PBEsol ΔSCF on r2SCAN+rVV10 geometries run on β-Si₃N₄(0001) slab terminated by 6.0 NH₂ and 6.0 NH per square nanometer of surface, B atom (in B2H5; bonded to 3 H and B, and to N of the surface; one of 2 alike) of the adsorbed product of the step N-H* + B2H6 → N-B2H5* + H2, areal coverage of 0.67 per square nanometer (remark: its lab check passed, but had no case like this; the product may have lower forms) finished: B 1s XPS peak position on a binding-energy scale zeroed at the adsorbate-free surface's vacuum level and calibrated with one measured line = 193.83 eV